Calculated properties

wurtzite Zn0.67Mg0.33O with Ti on 4.17% of the cation sites and compensating vacancies on 4.17% of the cation sites, stress-free, one quasi-random Zn28Mg16Ti2O48 cell | r²SCAN+rVV10 (remark: the cell is held, and may deform if free) | effective polar phonon frequency perpendicular to c 440 cm⁻¹ | effective frequency of polar phonons polarised along c 279 cm⁻¹
fivefold site of ScF3(100), ligand transfer F* + SOCl2 → Cl* + SOFCl, which hands Cl to a top Sc atom (originally bonded to 5 F), surface area of 1.62 nm² per cell | rev-vdW-DF2//r²SCAN+rVV10 (remark: not checked against measurements) | reactant adsorption energy before reaction (negative means binding) -0.97 eV | reaction energy at infinite separation of both reactants and products 0.15 eV | reaction energy from the separated reactants to the adsorbed products, before desorption -0.46 eV | energy change on desorption of the gaseous product 0.61 eV
reaction MoH2Cp2* → MoHCp2* + H* on Si-terminated tetragonal MoSi2(112) precovered with 4.8 CH3 per nm², in-plane cell area 1.65 nm² | RPBE//rev-vdW-DF2 (remark: the surface itself rearranges; the layer rearranges into a higher form than its reference, and a lower one may exist) | ETS relative to the gas-phase reactant 2.89 eV
monoclinic ZrO2, Ge–Hf defect pair (Ge_Zr–Hf_Zr), charge -1, spin 1/2, about C1 symmetry, nucleus: O with 1 Ge at 1.84 Å and 2 Zr at 2.10 to 2.18 Å, 1.84 Å from the atom with the most spin | hybrid DFT (HSE06) (remark: this charge is never the stable one) | oxygen-17 hyperfine interaction tensor eigenvalue closest to zero -50.4 MHz | principal component of A(¹⁷O) with the second-largest magnitude -51.0 MHz | ¹⁷O A-tensor eigenvalue of largest magnitude -89.9 MHz | core-polarisation term of the isotropic ¹⁷O HFCC 9.78 MHz
amorphous In-Zn mixed oxide with a molar In-to-Zn ratio of 5:1, O atom (bonded to 3 In and 1 Zn; 2.65 Å from the defect) at interstitial H (charge -1; as a hydroxyl; nearest metals Zn at 2.5 Å, In at 2.6 Å, In at 2.9 Å, In at 2.9 Å and In at 3.0 Å) | LAK on r²SCAN geometries (remark: such values missed their lab check; a learned potential made the glass; it may ionize in a larger cell; metals trap two of the electrons, and in HSE06 such forms are almost never as stable as charge +1) | electric quadrupole coupling constant C_Q of the O-17 nucleus 2.68 MHz
a single Cu adatom at a close-packed step of Au(100) | r²SCAN+rVV10 (remark: this method missed its lab check on barriers) | terrace hopping barrier, upper terrace 0.855 eV | Ea for hopping along the step foot 0.563 eV | E_hop for descent over the step (from the upper edge) 1.039 eV | saddle-point energy for hopping down the step relative to the terrace-diffusion saddle point 0.180 eV | push-out barrier for step descent, from the upper edge 0.441 eV | additional step-edge barrier for exchange descent, taken as descent saddle energy minus terrace saddle energy -0.417 eV
cubic Y2O3 (Ia-3), Al–Hf defect pair (Al_Y–Hf_Y), charge -1, C1 symmetry, local vibrational mode: the 2nd highest of 2 found about its light atoms, mainly a stretch of O-Al | DFT (r2SCAN) | fraction of the mode's kinetic energy on one O atom 1.78 Å from the defect Al atom 0.59 | fractional contribution of the defect's aluminum atom to the kinetic energy of the mode 0.19 | fraction of the mode's kinetic energy on one O atom 1.76 Å from the defect Al atom 0.07
monolayer H-MoTe2 on a polar monolayer of CuBiP2S6, √3×√3 on 1×1 cells, rotated by 30°, the polar layer strained to fit, the polar layer's dipole away from H-MoTe2, which lies on its side without the Cu | HSE06-D3(BJ) on r²SCAN+rVV10 geometries (remark: not checked against measurements) | out-of-plane electrostatic potential difference Δφ, vacuum above minus below -0.290 V
Zn-site-doped InGaZnO4 (R3m, La/(La + Zn) = 6.25 at.%, N_La = 7.7×10²⁰ cm⁻³), crystalline, Ga and Zn in distinct layers, ordered neutral dopants, lattice constants fixed at pristine r2SCAN values, SOC neglected | DFT (r2SCAN) (remark: not checked against measurements) | Fermi energy above the conduction band edge for jellium doping of the pure host to the same electron density 1.003 eV
c-In2O3, Zr–O defect pair (Zr_In–O_i), charge 0, spin 1/2, on the In site with 6 O at a mean 2.19 Å, about C1 symmetry, nucleus: In with 6 O at 2.10 to 2.23 Å, 2.1 Å from the atom with the most spin | hybrid DFT (HSE06) (remark: this charge is never the stable one; the isotropic part lacks core polarization) | isotropic hyperfine coupling constant a_iso for ¹¹⁵In -67.4 MHz | axial hyperfine parameter b for indium-115 (with A∥ = a + 2b) -1.79 MHz
gaseous Ni(dmamp)2, name: bis(1-dimethylamino-2-methyl-2-propoxo)nickel | G0W0@ωB97X-D3(BJ)//ωB97X-D3(BJ) (remark: not checked against measurements) | EB of occupied level 7 (numbered from the HOMO, degenerate levels grouped) 9.6 eV | EB of occupied level 8 (numbered from the HOMO, degenerate levels grouped) 9.6 eV | EB of occupied level 9 (numbered from the HOMO, degenerate levels grouped) 9.7 eV | EB of occupied level 10 (numbered from the HOMO, degenerate levels grouped) 11.0 eV | EB of occupied level 11 (numbered from the HOMO, degenerate levels grouped) 11.8 eV | EB of occupied level 12 (numbered from the HOMO, degenerate levels grouped) 12.0 eV
beta-Si3N4, substitutional Ag impurity at the Si site (Ag_Si), charge -1, spin 1, about Cs symmetry, nucleus: Si with 4 N at 1.64 to 1.75 Å, 3.0 Å from the atom with the most spin, mean of 2 alike | PBEsol on HSE06 geometries (remark: the isotropic part lacks core polarization) | ²⁹Si Fermi contact term 2.96 MHz | anisotropic ²⁹Si hyperfine constant b (A∥ = a + 2b) -0.26 MHz
c-[CCCHCH2CHCCHCH]* → CCHCH2CHCCHCHC* on Pt(111) | optB88-vdW//rev-vdW-DF2 (remark: not checked against measurements) | ΔEr (each adsorbed species calculated separately) -0.71 eV
rearranged model of OH-containing a-Al2O3 with HF adsorbed at an areal density of 1.8 nm⁻², surface area of 1.11 nm² per cell | r²SCAN+rVV10 (remark: a rebuilt layer, which a real surface needn't reach; one patch of a glass that a learned potential made) | Ev of the slab's upper half relative to E_vac -6.74 eV | local LUMO energy in the slab's upper half (vacuum level as zero) -2.00 eV
amorphous oxide with a metal composition of In:Ga:Zn = 2:3:1, O atom (bonded to 3 In at 2.05 to 2.13 Å), quenched, defect-free, sample ID 5 | DFT (r2SCAN) (remark: such values missed their lab check; a learned potential made the glass) | electric quadrupole coupling constant C_Q of the O-17 nucleus 5.12 MHz | η (EFG) 0.31
metal–ferroelectric–metal stack (P4mm PbTiO3 (001) film, NiAl (001) electrodes with Ni termination, short-circuited), TiO2-terminated bottom, PbO-terminated top, 16 cation monolayers, CsCl-prototype NiAl electrodes strained to match the film, abrupt single-domain supercell | r²SCAN+rVV10 (remark: not checked against measurements; carriers spilled into the film in r2SCAN+rVV10, so barriers and fields reflect a pinned band edge, not the interface) | difference in electron barrier height averaged over both contacts (upward minus downward polarisation) 0.52 eV | top-electrode voltage at which both polarization states are equally stable (to first order) 0.42 V
Ru at the Σ3 (112)[1-10] symmetric tilt grain boundary in fcc Rh, substituting for Rh, 5.65 solute atoms per nm² | DFT (r2SCAN) (remark: the solute's site lies off the boundary plane) | minimum Ru-Rh distance 2.61 Å | minimum Ru-Ru internuclear distance 2.69 Å | q_Bader(Ru solute) 0.20 e | solute-induced expansion normal to the boundary (relative to the clean boundary) -0.02 Å
InGaZnO4 (space group R3m) doped with 1.4×10²¹ cm⁻³ Y on 11.1% of the Zn sites, crystalline, Ga and Zn in distinct layers, ordered neutral dopants, lattice constants fixed at pristine r2SCAN values, SOC neglected | HSE06 on r²SCAN geometries (remark: this method missed its lab check) | theoretical ΔEg on doping (host-like band edges) 0.034 eV
Rh-Al compound RhAl (Pm-3m), vacancy-mediated migration of Pt, substitutional on the Al site, paired with V_Al | PBEsol on r²SCAN geometries (remark: not checked against measurements; an upper bound; activation energies built on it missed their lab check) | activation energy for migration in three dimensions 2.52 eV | energy of the highest solute–vacancy exchange transition state above the lowest-energy solute–vacancy pair 1.47 eV
cubic GaP, substitutional Rh impurity at the Ga site (Rh_Ga) | hybrid DFT (HSE06) | emission linewidth at room temperature for hole capture by the -1 charge state 0.27 eV
F-43m phase of BAs with Zn-for-B substitution at 3.12% of the B positions (doping level 1.1×10²¹ cm⁻³), periodically repeated neutral dopants, lattice constants fixed at the undoped r2SCAN values, no SOC | TASK on r²SCAN geometries (remark: not checked against measurements) | impurity potential seen by holes 0.48 eV from EV at a crystal momentum transfer of 0.66 Å⁻¹ (rms matrix element × V_cell) 120 eV Å³
α-cristobalite SiO2(101) with 4.9 single silanols per nm², gain peak (mostly the C-H stretch of CH3 bonded to N) in the infrared difference spectrum (after less before, reacting groups only, field normal to the surface, 20 cm-1 line width) of the step Hf-O-H* + Zr(NMe2)4 → Hf-O-Zr(NMe2)3* + HNMe2 (earlier: HfCl4 binds at O-H and loses Cl as HCl, then H2O replaces the grafted group's Cl with OH, releasing HCl (three times)), 1.6 nm² cell | r²SCAN+rVV10 (remark: such values missed their lab check in r2SCAN+rVV10; the product may have lower forms) | band position (harmonic approximation) 3013 cm⁻¹
amorphous oxide with a metal composition of In:Ga:Zn = 1:3:6, Ga atom (with a share of the trapped electrons; neighbours O at 1.89, 1.90 and 2.04 Å; nearest metal Zn at 2.61 Å; 1.52 Å from the defect) at an O vacancy (charge 0; the missing O was bonded to 2 Ga and 2 Zn; nearest metals Ga at 1.5 Å, Zn at 1.6 Å, Zn at 2.3 Å, Ga at 2.7 Å and Ga at 3.5 Å) | HSE06 ΔSCF on r²SCAN geometries (remark: not checked against measurements; a learned potential made the glass) | Ga 2p binding energy relative to the average for gallium in the defect-free film -0.15 eV
gas-phase dissociative ionization e⁻ + NbCl4(OiPr) → NbCl4⁺ + OiPr + 2 e⁻ | PBE0-D3(BJ)//ωB97X-D3(BJ) (remark: not checked against measurements) | thermochemical reaction threshold ΔE(0 K) 11.05 eV
zincblende ZnTe, substitutional Bi impurity at the Zn site (Bi_Zn) | DD-RSH-CAM | shortest Bi–Te separation, defect charge +1 2.93 Å | displacement of Bi from the lattice site in charge state +1 0.17 Å | shortest Bi–Te separation, defect charge 0 2.91 Å | displacement of Bi from the lattice site in charge state 0 1.10 Å | shortest Bi–Zn separation, defect charge -1 2.73 Å | displacement of Bi from the lattice site in charge state -1 1.08 Å
pseudomorphic Si0.5Ge0.5 on Si(001), Ge atom (bonded to 2 Si at 2.39 to 2.62 Å and 2 Ge at 2.45 to 2.51 Å; 3.5 Å from the defect's centre; 2.4 Å into the Si0.5Ge0.5 from the interface) at a Ge vacancy (charge -2; 4.9 Å into the Si0.5Ge0.5 from the interface) in a stack | r²SCAN ΔSCF on HSE06 geometries (remark: atoms' shifts narrowly missed their lab check; one small model of the interface) | ΔBE (Ge 2p, same atom, with defect minus without) -0.81 eV
reaction Ti(N(CH3)2)2Cl2* → Ti(N(CH3)2)2Cl* + Cl* on Al-terminated γ-TiAl(110) precovered with 6.6 H per nm², in-plane cell area 1.37 nm² | rev-vdW-DF2 (remark: this method missed its lab check on clean surfaces' barriers; the layer rearranges into a lower form than its reference; counts from the reactant's rearranged layer) | barrier height from the adsorbed reactant to the transition state 0.57 eV
the gas-phase ligand exchange Ni(CH3)Cl + Al(CH3)3 → Ni(CH3)2 + Al(CH3)2Cl | transition-state theory with Eckart tunneling on PW6B95-D3(BJ)//ωB97X-D3(BJ) (remark: not checked against measurements; overstated, as the saddle lies below the reactants) | log₁₀[k∞(100 °C)/(cm³ molec⁻¹ s⁻¹)] -10.3 | log₁₀[k∞(200 °C)/(cm³ molec⁻¹ s⁻¹)] -11.1 | log₁₀[k∞(300 °C)/(cm³ molec⁻¹ s⁻¹)] -11.6 | log₁₀[k∞(400 °C)/(cm³ molec⁻¹ s⁻¹)] -11.9
the reaction AlCpCl* → Al(Cp)* + Cl* on Al/Ru-terminated RuAl(110) | harmonic transition-state theory on optB88-vdW//rev-vdW-DF2 (remark: the same calculation in rev-vdW-DF2 missed its lab check on barriers; an adsorbate's ring lies on the surface, and has nearly left its metal) | log10 of the forward rate constant in s⁻¹ at 200 °C 7.6 | log10 of the forward rate constant in s⁻¹ at 300 °C 8.4 | log10 of the forward rate constant in s⁻¹ at 400 °C 9.0 | lg(k_rev/s⁻¹) at 300 °C, site-normalised, unit coverages 12.7
AlP:C (F-43m, N_C = 7.6×10²⁰ cm⁻³, 3.12% of P sites), periodically repeated neutral dopants, lattice constants fixed at the undoped r2SCAN values, no SOC | LAK on r²SCAN geometries (remark: the same calculation in HSE06 missed its lab check) | theoretical carrier-induced bandgap shift at matched hole density (undoped host, uniform neutralising background) 0.025 eV | conductivity effective mass of the undoped host with an equal hole concentration in jellium 0.674 m_e | unscreened plasmon energy of the undoped host at matched hole density in a homogeneous neutralizing background 1.25 eV
hafnium zirconium oxide (HfZrO4) (Pc), C–W defect pair (C_O–W_Hf), polar orthorhombic phase, Hf and Zr in alternate (001) planes, charge +1, spin 1/2, on the O site with 2 Hf and 1 Zr at a mean 2.11 Å, about C1 symmetry, nucleus: W with 1 C at 1.85 Å and 6 O at 1.99 to 2.28 Å, part of the defect, 1.85 Å from the atom with the most spin | DD-PBE0 on HSE06 geometries (remark: transition-metal guests' couplings missed their lab check; this charge is never the stable one; much of the isotropic part may be the PAW potential's error; the PAW potential made test molecules' isotropic parts too large; the orbital term is left out, and may be large; the isotropic part lacks core polarization) | ¹⁸³W isotropic hyperfine coupling constant -50.9 MHz
isolated Ag adatom on Mo(110) under 3% biaxial compressive strain | transition-state theory on RPBE with r²SCAN+rVV10's prefactor (remark: not checked against measurements; only a scale, as the barrier is under 3 kT) | hop frequency per pathway in the easiest direction at 250 °C 4.1e+10 s⁻¹ | hop frequency per pathway in the easiest direction at 400 °C 7.8e+10 s⁻¹